{"formula": "bare Cu2O (111) substrate", "case": "F atom (in C5HF6O2; bonded to C; one of 6 alike) of reacted hexafluoroacetylacetone (enol) (split into C5HF6O2 (on Cu) and H (on O)), areal coverage of 0.81 per square nanometer", "xc": "r2SCAN ΔSCF on r2SCAN+rVV10 geometries", "remark": "not checked against measurements; another termination may be more stable; the surface is metastable, as it has a lower form; includes a rearrangement of the slab; other products may be lower; less sure, as electrons probably drifted into a level that the hole pulls down", "ΔE_B(F 1s) vs. F bonded to C in gas-phase Hhfac, mean of 6 alike atoms [eV]": -1.46, "final-state (screening) part of the F 1s shift (relative to F bonded to C in gaseous Hhfac, a mean over 6 such atoms) [eV]": -1.46}
{"formula": "bare Cu(111) surface", "case": "F atom (bonded to 3 Cu of the surface) of the adsorbed product of the step MoF6 → MoF5* + F*, areal coverage of 1.14 per square nanometer", "xc": "RPBE ΔSCF on r2SCAN+rVV10 geometries", "remark": "not checked against measurements; may be in another magnetic state; the product may have lower forms", "ΔBE(F 1s) vs. F bonded to Mo in MoF6(g) (adsorbate-free surface work function Φ added) [eV]": -5.50}